Computed values

Compound & System & Functional & Remark & Result \\
\hline
Si(100)-(2×1), with one Cl on each dimer atom & etch step Cl2(g) → Cl (held as an anion, near the surface but with no covalent bond to it) + Cl (on the site's own Si and its neighbour Si), with the surface's Si-Si (the named bond) parted (the first reaction of Cl2 near the Si-Si dimer bond of (*Si)2(*SiCl)SiCl), 1.18 nm² cell & r2SCAN+rVV10 & not checked against measurements & binding energy of the reactant on the surface before reaction (negative if bound) -0.18 eV; E(product) − E(separated reactants) -0.27 eV \\
hydroxylated m-HfO$_2$(001) with 7.6 bridging OH groups per nm² & reaction O-H* + SiMe3(NMe2) → O-SiMe3* + HNMe2 (first ligand exchange), 1.06 nm² cell & rev-vdW-DF2//r2SCAN+rVV10 & not checked against measurements & pre-reaction adsorption energy, negative when bound -0.86 eV; E$_{rxn}$ (separated products vs. separated reactants) -0.94 eV; reaction energy from separated reactants to adsorbed products, before desorption -1.29 eV; desorption energy of the gas-phase product 0.34 eV \\
clean AlN(0001)-2×2 with Al adatoms & reaction H2(g) → H* + H* (dissociative adsorption; H goes to the Al rest atom and H to the Al adatom) at an adatom and the nearest rest atom (bare Al and bare Al), 1.00 nm² cell & HSE06-D3(BJ)//r2SCAN+rVV10 & not checked against measurements & reactant E$_{ad}$ (negative for exothermic adsorption) -0.38 eV; energy of reaction from isolated reactants to product -1.56 eV \\
α-cristobalite SiO$_2$(101) with 4.9 single Si-OH groups per nm² & etch step (*O)3SiF + FNO(g) → (*O)2SiF2 + *ONO (FNO breaking the Si-O back bond), 1.63 nm² cell & r2SCAN+rVV10 & not checked against measurements & binding energy of the reactant on the surface before reaction (negative if bound) -0.51 eV; E(product) − E(separated reactants) 0.17 eV \\
adsorbate-free Si-terminated Ge(001) surface with 2×1 periodicity & reaction AsH3(g) → AsH2* + H* (dissociative adsorption) at the two atoms of one dimer (bare Si and bare Si), 2.56 nm² cell & RPBE//r2SCAN+rVV10 & not checked against measurements & pre-reaction adsorption energy, negative when bound -0.39 eV; energy of the product relative to the separated reactants -1.85 eV \\
Ge(100)-(2×1):Cl with one Cl on each dimer atom & etch step Cl2(g) → Cl (held as an anion, near the surface but with no covalent bond to it) + Cl (on the site's own Ge and its neighbour Ge), with the surface's Ge-Ge parted (the first reaction of Cl2 near the Ge-Ge back bond of (*Ge)2(*GeCl)GeCl), 1.28 nm² cell & RPBE//r2SCAN+rVV10 & not checked against measurements & binding energy of the reactant on the surface before reaction (negative if bound) 0.13 eV; E(product) − E(separated reactants) 0.76 eV \\
otherwise H-covered GaN(0001) & reaction H2(g) + C2H5* → H* + C2H6(g) (exchange with a surface group; the molecule's H atom bonds to the surface group's C atom, and the rest of the molecule stays on the surface) at a surface Ga atom, H on three top atoms in four, a neighbouring Ga bears H, 1.05 nm² cell & RPBE//r2SCAN+rVV10 & not checked against measurements & pre-reaction adsorption energy, negative when bound 0.04 eV; E$_{rxn}$ (separated products vs. separated reactants) -0.65 eV; reaction energy from separated reactants to adsorbed products, before desorption -0.46 eV; desorption energy of the gas-phase product -0.19 eV \\
otherwise H-terminated 4H-SiC(000$\bar{1}$) with bilayer steps & reaction GeH4(g) → GeH3* + H* (dissociative adsorption) at two neighbouring atoms of a step's edge (bare Si and bare Si), 2.62 nm² cell & RPBE//r2SCAN+rVV10 & not checked against measurements; a structure isn't fully relaxed; its electronic state is in doubt & pre-reaction adsorption energy, negative when bound 0.09 eV; energy of the product relative to the separated reactants -2.43 eV \\
NH$_2$/NH-terminated β-Si$_3$N$_4$(10$\bar{1}$0) (4.5 NH$_2$/nm², 4.5 NH/nm²) & etch step (*N)3Si(NH2) + HF(g) → (*N)3SiF + NH3(g) (HF replacing NH2), 1.32 nm² cell & RPBE//r2SCAN+rVV10 & not checked against measurements & initial-state adsorption energy E$_{ad}$ (negative for binding) -0.53 eV; energy of reaction for infinitely separated reactants and products -1.06 eV; E(separated products) − E(separated reactants) at the best site found -1.19 eV; reaction energy from separated reactants to adsorbed products -1.09 eV; desorption energy E$_{des}$ of the volatile product 0.03 eV \\
bare monoclinic WO$_3$(001) & reaction SiMe3(NMe2) → SiMe3* + NMe2* (dissociative adsorption), 1.08 nm² cell & rev-vdW-DF2//r2SCAN+rVV10 & not checked against measurements & pre-reaction adsorption energy, negative when bound -0.64 eV \\
pristine MgO(100) & etch step CHF3(g) → CHF2 (on 1 Mg and 1 O) + F (on 1 Mg) (CHF3 breaking its C-F bond), 1.41 nm² cell & r2SCAN+rVV10 & not checked against measurements & initial-state adsorption energy E$_{ad}$ (negative for binding) -0.39 eV; E(product) − E(separated reactants) -0.27 eV \\
hydroxylated α-Al$_2$O$_3$(0001) with 15.3 bridging OH/nm² & reaction O-H* + SiH4 → O-SiH3* + H2 (first ligand exchange), 1.37 nm² cell & rev-vdW-DF2//r2SCAN+rVV10 & not checked against measurements & pre-reaction adsorption energy, negative when bound -0.26 eV; E$_{rxn}$ (separated products vs. separated reactants) 0.63 eV; E(separated products, best site found) − E(separated reactants) -0.94 eV; reaction energy from separated reactants to adsorbed products, before desorption 0.54 eV; desorption energy of the gas-phase product 0.09 eV \\
otherwise H-covered Si(001)-2×1, with one As atom just under the site & reaction Si2H6(g) → SiH3* + SiH3* (dissociative adsorption) at the two atoms of one dimer (bare Si and bare Si), 2.36 nm² cell & r2SCAN+rVV10 & not checked against measurements & pre-reaction adsorption energy, negative when bound -0.41 eV; energy of the product relative to the separated reactants -1.75 eV \\